zinc-blende CdS [F-43m], +1.5% biaxial strain in the (111) plane by PBEsol (remark: doubtful) -> relative permittivity ε_r (electronic contribution, averaged over directions) 6.542, polarization-averaged long-wavelength refractive index 2.558; vs expt.: unstrained CdS (hawleyite, F-43m): refractive index = 2.5 (at 589 nm); unstrained CdS (zincblende, F-43m): electronic permittivity = 5.27